We ran DFT (r2SCAN) on scandium oxide fluoride (space group Pnma, orthorhombic) and found that its V$_{zz}$ at the Sc nucleus is -3.16 ×10²¹ V/m², its electric field gradient asymmetry η at the scandium nucleus is 0.69, its size of the Sc NMR quadrupolar coupling C$_Q$ is 16.8 MHz, its highest Sc NQR frequency is 3.42 MHz, its V$_{zz}$ at the O nucleus is -0.51 ×10²¹ V/m² and its electric field gradient asymmetry η at the oxygen nucleus is 0.28.
We ran r2SCAN+U+rVV10 on NaHgCrCl6 (space group P-31c) and found that its magnetization M is 0.00 μ_B/atom.
When BaGaH4I (space group C2/m) is calculated with r2SCAN+SOC, the r²SCAN energy gap with spin-orbit interaction is 3.36 eV.
We ran r2SCAN+rVV10 on lead selenohypodiphosphate (space group P2$_1$/c, monoclinic) and found that its energy separation ΔE to the next valence band is 0.00 eV.
We ran DFT (r2SCAN) on Ta$_4$W$_3$Pd (space group Pmmm, orthorhombic) and found that its lightness (L*) is 82, its CIELAB a* is 0.00, its b* is 7 and its CIE 1976 a,b chroma is 7.
We ran r2SCAN+rVV10 shifted to the HSE06 gap on HgC$_4$N$_2$H$_4$Br$_2$ (space group Imma, orthorhombic) and found that its refractive index along the a axis at 589 nm is 2.15, its index of refraction along b at a wavelength of 589 nm is 1.90 and its refractive index along the c axis at 589 nm is 2.03.
We ran r2SCAN+rVV10 shifted to the HSE06 gap on K$_2$PdAt$_4$ (space group P4/mmm, tetragonal) and found that its refractive index for 589 nm light polarised normal to the c axis is 2.79 and its refractive index along the c axis at 589 nm is 1.89.
When AuSn$_3$Te$_2$ (space group I4/mmm, tetragonal) is calculated with r2SCAN+rVV10, the V$_{zz}$ at the Te nucleus is -1.14 ×10²¹ V/m² and the electric field gradient asymmetry η at the tellurium nucleus is 0.00.
We ran r2SCAN+rVV10 on Sr2CaLaS4 (space group P2/m) and found that its bulk modulus B$_0$ is 64 GPa.
We ran r2SCAN+rVV10 on Tl2Cr2GeTe6 (space group C2/m) and found that its Cr–Te nearest-neighbor distance is 2.73 angstrom, its Ge–Te nearest-neighbor distance is 2.85 angstrom and its Tl–Te nearest-neighbor distance is 3.27 angstrom.
When Cs$_2$CoRhS$_4$ (space group Fddd, orthorhombic) is calculated with r2SCAN+rVV10, the cell volume per atom is 28.0 Å³/atom.
When Ca2SeS (space group P4/mmm) is calculated with r2SCAN shifted to the HSE06 gap, the static refractive index n(0) is 2.18, the high-frequency dielectric constant is 4.77, the 589 nm refractive index is 2.28, the optical anisotropy Δn in the long-wavelength limit is 0.002, the birefringence (λ = 589 nm) is 0.003 and the V$_d$ is 17.
We ran r2SCAN+rVV10 on C$_{14}$H$_{14}$CdO$_8$ (space group P$\bar{1}$, triclinic) and found that its electron effective mass along an axis tilted 5 degrees from [1$\bar{1}$0] is 3.4 mₑ and its electron effective mass along an axis tilted 5 degrees from [110] is 7.5 mₑ.
When CsTiSnCl6 (space group C2) is calculated with r2SCAN+U+rVV10, the ΔE$_f$ is -1.73 eV atom⁻¹.
We ran DFT (r2SCAN) on BaAu3Ga4 (space group P4/mmm) and found that its V$_{zz}$ at the Ba nucleus is 6.31 ×10²¹ V/m², its electric field gradient asymmetry η at the barium nucleus is 0.00, its size of the Ba NMR quadrupolar coupling C$_Q$ is 36.0 MHz, its highest Ba NQR frequency is 18.0 MHz, its V$_{zz}$ at the Ga nucleus is -3.59 ×10²¹ V/m² and its electric field gradient asymmetry η at the gallium nucleus is 0.75.
When manganese monoselenide (space group P4/nmm, tetragonal) is calculated with r2SCAN+rVV10 shifted to the HSE06 gap, the static refractive index n(0) is 2.51, the high-frequency dielectric constant is 6.32, the 589 nm refractive index is 2.72, the optical anisotropy Δn in the long-wavelength limit is 0.282, the birefringence (λ = 589 nm) is 0.380 and the V$_d$ is 8.3. As measured, MnSe (Fm-3m) has a refractive index of 3.12 (at 589 nm). As measured, MnSe (α, Fm-3m) has an electronic permittivity of 8 (between 0.1 and 1.0 eV, infrared reflectivity dispersion analysis).